Task: estimate the r2SCAN result for a magnesium-for-aluminum substitution in Al₇BN₈ (space group #8) (chemically ordered alloy, 4b site, 4 N neighbors, mean bond length 1.90 Å).
Answer: unpaired electrons (charge +2) 1 and local moment on the Mg atom (charge +2, in its PAW sphere) 0.01 μB

Q: What does r2SCAN give for the manganese interstitial in ordered Ge₀.₂₅Si₀.₇₅ (space group #115) (alloy with an ordered atomic arrangement) (remark: a lower state may be missing)?
A: The unpaired electrons (charge +2) is 5, the unpaired electrons (charge +1) is 4, the unpaired electrons (charge 0) is 3, the local moment on the Mn atom (charge +2, in its PAW sphere) is 3.87 μB, the local moment on the Mn atom (charge +1, in its PAW sphere) is 3.45 μB and the local moment on the Mn atom (charge 0, in its PAW sphere) is 3.06 μB.

Q: What does r2SCAN give for a calcium-for-carbon substitution in 4H-SiC (site 2b, first coordination shell 4 × Si, average site–Si distance 1.88 Å) (remark: the spin is unsure)?
A: The unpaired electrons (charge +4) is 0.0, the unpaired electrons (charge +3) is 1, the unpaired electrons (charge +2) is 0.0, the unpaired electrons (charge +1) is 1, the unpaired electrons (charge -1) is 1 and the unpaired electrons (charge -2) is 0.0.

Q: What does r2SCAN give for a molybdenum-for-aluminum substitution in ordered In₀.₁₂₅Al₀.₈₇₅N (space group #8) (chemically ordered alloy, 4b site, 4 N neighbors, mean bond length 1.90 Å) (remark: the spin is unsure)?
A: The unpaired electrons (charge +3) is 0.0, the unpaired electrons (charge +2) is 1, the unpaired electrons (charge +1) is 2, the local moment on the Mo atom (charge +2, in its PAW sphere) is 0.80 μB and the local moment on the Mo atom (charge +1, in its PAW sphere) is 1.60 μB.

Task: estimate the r²SCAN+rVV10 result for Sb on W's site in 2H-WS2 (space group P63/mmc).
Answer: unpaired electrons (charge 0) 1, unpaired electrons (charge -1) 0.0, unpaired electrons (charge -2) 1, local moment on the Sb atom (charge 0, in its PAW sphere) 0.01 μB and local moment on the Sb atom (charge -2, in its PAW sphere) 0.11 μB

Q: What does r2SCAN give for an yttrium-for-hafnium substitution in ordered Hf₀.₅Zr₀.₅O₂ (space group #2) (alloy with an ordered atomic arrangement)?
A: The unpaired electrons (charge +1) is 0.0, the unpaired electrons (charge 0) is 1 and the unpaired electrons (charge -1) is 0.0.

Q: What does r2SCAN give for an iridium-for-silicon substitution in α-Si₃N₄ (space group #159) (Wyckoff position 6c, coordinated by 4 N at an average distance of 1.74 Å) (remark: the spin is unsure)?
A: The unpaired electrons (charge +2) is 1, the unpaired electrons (charge +1) is 0.0, the unpaired electrons (charge 0) is 1, the unpaired electrons (charge -2) is 1, the unpaired electrons (charge -3) is 0.0 and the unpaired electrons (charge -4) is 1.

Task: estimate the r²SCAN+rVV10 result for a molybdenum-for-germanium substitution in alpha-GeTe (remark: the spin is unsure).
Answer: unpaired electrons (charge +1) 3 and local moment on the Mo atom (charge +1, in its PAW sphere) 2.49 μB

Task: estimate the r2SCAN result for interstitial W in ferroelectric LiNbO3 (space group R3c) (remark: the spin is unsure; a lower state may be missing; the guest may have taken a host atom's site).
Answer: unpaired electrons (charge +6) 0.0, unpaired electrons (charge +5) 1, unpaired electrons (charge +2) 0.0 and local moment on the W atom (charge +5, in its PAW sphere) 0.71 μB

Q: What does r²SCAN+rVV10 give for a barium-for-boron substitution in h-BN (space group #194) (remark: the spin is unsure)?
A: The unpaired electrons (charge +1) is 2, the unpaired electrons (charge 0) is 1 and the unpaired electrons (charge -1) is 0.0.

Q: What does r²SCAN+rVV10 give for a manganese-for-cadmium substitution in ordered Mg₀.₇₅Cd₀.₂₅Te (space group #215) (alloy with an ordered atomic arrangement)?
A: The unpaired electrons (charge 0) is 5 and the local moment on the Mn atom (charge 0, in its PAW sphere) is 4.40 μB.

Q: What does r2SCAN give for a tungsten-for-aluminum substitution in Al₃YN₄ (space group #8) (ordered compound, not a random alloy, Wyckoff site 2a, 4 × N at d_avg = 1.96 Å) (remark: the spin is unsure)?
A: The unpaired electrons (charge +3) is 0.0, the unpaired electrons (charge +2) is 1, the unpaired electrons (charge 0) is 1, the unpaired electrons (charge -1) is 2, the local moment on the W atom (charge +2, in its PAW sphere) is 0.43 μB and the local moment on the W atom (charge 0, in its PAW sphere) is 0.66 μB.

Task: estimate the r²SCAN+rVV10 result for the iron interstitial in alpha-SnO (space group #129) (remark: a lower state may be missing).
Answer: unpaired electrons (charge +1) 3 and local moment on the Fe atom (charge +1, in its PAW sphere) 2.62 μB

Q: What does r2SCAN give for the magnesium interstitial in monoclinic ZrO₂ (remark: the spin is unsure; a lower state may be missing)?
A: The unpaired electrons (charge +2) is 0.0 and the unpaired electrons (charge +1) is 1.

Q: What does r2SCAN give for a tungsten-for-aluminum substitution in sapphire (Al₂O₃) (remark: the spin is unsure)?
A: The unpaired electrons (charge +3) is 0.0, the unpaired electrons (charge +2) is 1, the unpaired electrons (charge +1) is 2, the unpaired electrons (charge 0) is 3, the unpaired electrons (charge -1) is 2 and the unpaired electrons (charge -2) is 1.

Task: estimate the r2SCAN result for a molybdenum-for-silicon substitution in zircon-type HfSiO₄ (remark: the spin is unsure).
Answer: unpaired electrons (charge +2) 0.0, unpaired electrons (charge +1) 1, unpaired electrons (charge 0) 2, unpaired electrons (charge -1) 3, unpaired electrons (charge -3) 3 and unpaired electrons (charge -4) 2

Q: What does r2SCAN give for a magnesium-for-tungsten substitution in WO₃ (space group #14)?
A: The unpaired electrons (charge +2) is 0.0, the unpaired electrons (charge +1) is 1, the unpaired electrons (charge -1) is 1, the unpaired electrons (charge -2) is 0.0 and the unpaired electrons (charge -4) is 0.0.

Q: What does r²SCAN+rVV10 give for a hafnium-for-tungsten substitution in 2H-WSe₂ (remark: the spin is unsure)?
A: The unpaired electrons (charge -1) is 1, the unpaired electrons (charge -2) is 0.0 and the local moment on the Hf atom (charge -1, in its PAW sphere) is 0.09 μB.

Q: What does r2SCAN give for a substitutional aluminum atom in C (space group #227) (remark: the spin is unsure)?
A: The unpaired electrons (charge +1) is 2, the unpaired electrons (charge 0) is 1, the unpaired electrons (charge -1) is 0.0, the local moment on the Al atom (charge +1, in its PAW sphere) is 0.11 μB and the local moment on the Al atom (charge 0, in its PAW sphere) is 0.04 μB.

Task: estimate the r²SCAN+rVV10 result for the nitrogen interstitial in GeAsSe (space group #52) (remark: the spin is unsure; a lower state may be missing).
Answer: unpaired electrons (charge +1) 0.0, unpaired electrons (charge 0) 1, unpaired electrons (charge -1) 0.0 and local moment on the N atom (charge 0, in its PAW sphere) 0.01 μB

Task: estimate the r2SCAN result for an indium-for-titanium substitution in rutile (TiO₂).
Answer: unpaired electrons (charge 0) 1 and unpaired electrons (charge -1) 0.0

Q: What does r2SCAN give for the carbon interstitial in alpha-AlF₃ (remark: the spin is unsure; a lower state may be missing; the guest may have taken a host atom's site)?
A: The unpaired electrons (charge +4) is 0.0.

Task: estimate the r2SCAN result for interstitial N in HfO2 (space group Pca21) (remark: the spin is unsure; a lower state may be missing).
Answer: unpaired electrons (charge +3) 0.0, unpaired electrons (charge +2) 1, unpaired electrons (charge +1) 0.0, unpaired electrons (charge 0) 1, unpaired electrons (charge -1) 0.0 and unpaired electrons (charge -3) 0.0

Q: What does r²SCAN+rVV10 give for an oxygen-for-phosphorus substitution in zinc-blende InP?
A: The unpaired electrons (charge +1) is 0.0, the unpaired electrons (charge 0) is 1, the unpaired electrons (charge -1) is 0.0 and the local moment on the O atom (charge 0, in its PAW sphere) is 0.04 μB.